First-principles data

When La2Ga (Pnma) is calculated with r²SCAN, the number of electrons in occupied 4p states per Ga atom is 2.1 and the normalized first moment of the occupied Ga 4p projected density of states about EF is -1.43 eV.

When Cu10Hg3Zn2Sn5S20 (C2) is calculated with r2SCAN+SOC, the valence-band spin splitting Δv is 0.00 meV, the valence-band spin-splitting constant is 0.18 eV Å, the conduction-band spin splitting Δc is 0.00 meV and the spin-splitting coefficient α for conduction electrons is 0.45 eV Å.

When Cm4Si3S12 (R3c) is calculated with r²SCAN, the electric field gradient (EFG) Vzz at silicon nuclei is 2.01 ×10²¹ V/m² and the asymmetry parameter of the electric field gradient at Si is 0.77.

We ran r²SCAN on Ca3Mg2Pt3 (P63/mcm) and found that its interband ε2 at 3 eV is 7.9 and its interband ε2 at 5 eV is 4.3.

We ran r²SCAN on Mg6Ir3Zn (C2/m) and found that its ρλ along the worst axis is 36.3 ×10⁻¹⁶ Ω m².

When RhPd2Zn3Ga3 (P-62m) is calculated with r²SCAN, the PDOS(EF) of rhodium 4d orbitals per eV per atom of Rh is 0.65, the PDOS(EF) of palladium 4d orbitals per eV per atom of Pd is 0.34, the PDOS(EF) of zinc 3d orbitals per eV per atom of Zn is 0.012, the PDOS(EF) of gallium 4s orbitals per eV per atom of Ga is 0.11 and the PDOS(EF) of gallium 4p orbitals per eV per atom of Ga is 0.44.

We ran r²SCAN on Tl2SrZnF6 (C2/m) and found that its hole mass along the b-axis is 2.5 mₑ, its hole effective mass at 10° from the a axis is 3.1 mₑ and its hole effective mass at 10° from the normal to the ab plane is 4.7 mₑ.

When Rb3Sr2NpTe6 (C2/m) is calculated with r2SCAN+rVV10, the E_f is -1.4 eV atom⁻¹.

We ran r²SCAN on MgIn2Ga9 (P4/mmm) and found that its PDOS(EF) of indium 5s orbitals per eV per atom of In is 0.12, its PDOS(EF) of indium 5p orbitals per eV per atom of In is 0.27, its PDOS(EF) of gallium 4s orbitals per eV per atom of Ga is 0.10 and its PDOS(EF) of gallium 4p orbitals per eV per atom of Ga is 0.33.

We ran r²SCAN on Sr2Ir4ZnSb3 (P-4m2) and found that its electric field gradient (EFG) Vzz at strontium nuclei is 1.96 ×10²¹ V/m², its asymmetry parameter of the electric field gradient at Sr is 0.29, its absolute value of the nuclear quadrupole coupling constant of strontium is 14.5 MHz, its highest Sr NQR frequency is 2.40 MHz, its electric field gradient (EFG) Vzz at zinc nuclei is 1.25 ×10²¹ V/m² and its asymmetry parameter of the electric field gradient at Zn is 0.00.

When La2CdCoO6 (R-3) is calculated with r2SCAN+U, the number of electrons in occupied 3d states per Co atom is 6.9, the occupied Co 3d band centre relative to the VBM is -3.23 eV, the number of electrons in occupied 2p states per O atom is 4.9 and the occupied O 2p band centre relative to the VBM is -2.00 eV.

We ran r²SCAN on Mn2Pd6Au (Fmmm) and found that its stiffness coefficient c11 is 197 GPa, its stiffness coefficient c12 is 149 GPa, its stiffness coefficient c13 is 123 GPa, its stiffness coefficient c22 is 197 GPa, its stiffness coefficient c23 is 152 GPa and its stiffness coefficient c33 is 200 GPa.

We ran HSE06 on HgCrCl2 (C2/m) and found that its size of the largest magnetic moment inside any chromium atomic sphere is 3.31 Bohr magnetons.

We ran r2SCAN+rVV10 on C6H14AgClN2O4 (P21/m) and found that its average net Bader charge per Ag atom is 0.54 e, its average net Bader charge per C atom is 0.12 e, its average net Bader charge per O atom is -1.05 e, its average net Bader charge per N atom is -1.10 e, its average net Bader charge per H atom is 0.13 e and its average net Bader charge per Cl atom is 3.28 e.

We ran r²SCAN on CaGaSn2 (P4/mmm) and found that its DOS at the Fermi level (SOC included) is 0.40 per eV per atom.

We ran r²SCAN on Sm5Ru2 (C2/c) (remark: metallic, and in good metals electrons carry most of the heat) and found that its ratio of bulk modulus to shear modulus is 2.60, its longitudinal sound velocity vL is 3.25 km/s, its sound velocity vT (shear mode) is 1.64 km/s, its mean sound velocity vm is 1.84 km/s, its Debye temperature (ΘD) is 182 K and its minimum phonon thermal conductivity is 0.40 W m⁻¹ K⁻¹.